Computed values

According to DFT-PBEsol, La1 P1 Sc1 (space group I4/mmm, No. 139) has a min. optical phonon freq. at Γ (imag. as negative) of 86.12 cm^-1. At the optB86b-vdW level, ordered Sn₀.₂₅Si₀.₂₅Ge₀.₅ (space group Pm, No. 6) (remark: doubtful: it includes the strain energy of another functional's geometry) shows an E_rel (reference: Pm ordering, 56% unlike pairs) of 11.90 meV per atom. At the DFT-PBEsol level, Ni2 Pb1 Zn1 (space group Fm-3m, No. 225) (cell parameters taken from Ni₂ZnGe) shows a density of electronic states g(E) within roughly 0.2 eV on either side of the Fermi level of 0.373 states/eV per atom, a mean Fermi velocity ⟨v_F⟩ of 8.204 10⁵ m/s, a Voigt–Reuss–Hill shear modulus of 60.35 GPa, a Young's modulus (Voigt–Reuss–Hill average) of 170.4 GPa, an elastic stiffness coefficient c11 of 353.2 GPa and an elastic stiffness coefficient c12 of 307.7 GPa. According to DFT-PBE, K2LiOs2O6 (space group R-3) has a theoretical density of 5.971 g/cm³, an average distance from each atom to its closest neighbor of 2.158 Å, a lattice parameter a of 5.429 Å, a cell parameter along the c axis of 18.36 Å and a ⟨d_NN⟩ (K site, 11-fold coordination) of 2.926 Å. At the DFT-r2SCAN level, Si8 Ti3 V1 (space group Amm2, No. 38) ((001) biaxial strain, ε = -0.8%) shows an average volume per atom of 13.7 Å3/atom. According to DFT-PBEsol, Co2 Ni1 Sn1 (space group Fm-3m, No. 225) has a computed bandgap of 0.00 eV. At the DFT (LDA) level, Ge2Sc2Te5 (space group P-3m1) shows a min. optical phonon freq. at Γ (imag. as negative) of 38.68 cm^-1. According to PET-OMAD-S+D3(BJ) (machine-learned potential), Mg5SSe2Te2 (space group Imm2) has a Voigt–Reuss–Hill shear modulus of 11.07 GPa, a Young's modulus (Voigt–Reuss–Hill average) of 30.72 GPa, a Poisson's ratio (Voigt–Reuss–Hill average) of 0.388, a longitudinal sound velocity v_l (polycrystalline) of 4.163 km/s, a S-wave velocity of the polycrystalline material of 1.782 km/s and a Debye temperature Θ_D from the average sound velocity of 199.9 K. At the PET-OMat-S (machine-learned potential) level, Ba2AgSb (space group Fm-3m) shows a min. optical phonon freq. at Γ (imag. as negative) of 55.20 cm^-1. At the PET-OMat-S+D3(BJ) (machine-learned potential) level, Al1 Ga6 P7 (space group R3m, No. 160) (uniaxial ε_[11-20] = +3%, ε_⊥ = 0) shows an energy relative to the unstrained structure of 8.617 meV per atom and a uniaxial stress σ (positive in tension) of 4.412 GPa. At the DFT-PBEsol level, Ba1 Co1 O1 Se1 (space group Cmcm, No. 63) ((001) biaxial strain, ε = +1.2%) shows a density of electronic states g(E) within roughly 0.2 eV on either side of the Fermi level of 0.582 states/eV per atom, a DOS spin polarization near E_F of -62.93 %, a maximum local spin moment of 2.260 Bohr magnetons, an energy relative to the unstrained structure of 2.438 meV per atom and a mean biaxial stress (tension positive) of 1.718 GPa. At the DFT-PBE level, Al3 In1 O8 Zn2 (space group Cm, No. 8) ((100) biaxial strain, ε = -3%) shows a maximum distance from Al to its first-shell neighbors of 2.011 Å and a lattice strain perpendicular to the (100) planes of 2.149 %. According to DFT-r2SCAN, ordered Ta₀.₂₅Nb₀.₇₅W (space group Cmmm, No. 65) (+6.75% [001]/[010] shear strain) has an average distance from each atom to its closest neighbor of 2.751 Å, a shortest bond length from Ta to its first coordination sphere of 2.796 Å and a maximum distance from Ta to its first-shell neighbors of 3.489 Å. According to DFT-PBEsol, B1 La1 N2 (space group P-1, No. 2) ((010) biaxial strain, ε = -1.5%) has an energy relative to the unstrained structure of 4.674 meV per atom and a mean biaxial stress (tension positive) of -3.955 GPa. At the MACE-MPA-0 (machine-learned potential) level, V4AlC3 MAX phase (space group P63/mmc) shows an average volume per atom of 10.4 Å3/atom. According to optB88-vdW, ordered Hf₀.₅Zr₀.₅O₂ (space group P-4m2, No. 115) has a min. optical phonon freq. at Γ (imag. as negative) of 61.08 cm^-1. According to PET-OMat-S (machine-learned potential), N2 O1 Ti2 (space group Cmc2₁, No. 36) (uniaxial [100] strain of -1.5%) has an average volume per atom of 16.5 Å3/atom. Measurements on HfO2 (phase not stated) at ambient pressure find a band gap of 5.6 eV. At the DFT-HSE06 level, t-HfO₂ (2 GPa) shows a computed bandgap of 6.19 eV. At the DFT-PBEsol level, O8 Sc1 Ta2 Y1 (space group P2, No. 3) (uniaxial [010] strain of +0.8%) (remark: doubtful) shows a hole effective mass m_h* harmonically averaged over directions of 2.734 m₀. According to PBE+D3(BJ), ordered Mg₀.₈Zn₀.₂O (space group I4/m, No. 87) has a computed bandgap of 3.11 eV. At the DFT (LDA) level, B3P2As (space group I-4m2) (+1% uniaxial strain along [100]) shows a computed smallest valence-to-conduction band gap at the same k-point of 0.921 eV. At the DFT-PBEsol level, N3 Nb1 Ti1 W1 (space group P3m1, No. 156) shows a computed bandgap of 0.00 eV. At the DFT-PBEsol level, Hf1 Se8 Sn2 Zr1 (space group C2, No. 5) ((010) biaxial strain, ε = -2%) (remark: doubtful) shows a hole effective mass m_h* harmonically averaged over directions of 0.635 m₀. According to LDA (VWN), Fe7Ru (space group Im-3m) has a density of electronic states g(E) within roughly 0.2 eV on either side of the Fermi level of 1.139 states/eV per atom, a DOS spin polarization near E_F of 39.60 % and a maximum local spin moment of 2.252 Bohr magnetons.